Computed values

Formula  Symmetry  System  Theory  Result
Hf3SnN2  P63/mmc  (10-14) surface  r²SCAN  surface energy σ 1.6 J/m²
La1 N3 W1  R3c  (11$\bar{2}$0) facet  r²SCAN  surface energy σ 1.4 J/m²
Al1 In1 S2 Se4 Si2  C2  -  HSE06  theoretical lowest direct bandgap 2.69 eV
trigonal V$_6$C$_5$  -  -  r²SCAN  shear elastic modulus 186 GPa; elastic modulus (E) 447 GPa
Au2 Ru1 V4  I4/mmm  -  r²SCAN  shear elastic modulus 77 GPa; elastic modulus (E) 203 GPa
B25 C6 N25  Cm  -  HSE06  theoretical lowest direct bandgap 2.77 eV; density ρ 1.88 g/cm^3; formation energy with respect to competing phases 38 meV per atom
Ge6 Sb1 Sc3 Te12  P$\bar{1}$  (1 1 3) facet  r²SCAN+rVV10  surface energy σ 0.4 J/m²
PdPtSi2  P21/m  -  r²SCAN  density ρ 9.94 g/cm^3; formation energy with respect to competing phases -8 meV per atom; cohesive energy 5.39 eV per atom; N(E$_F$) 0.24 per eV per atom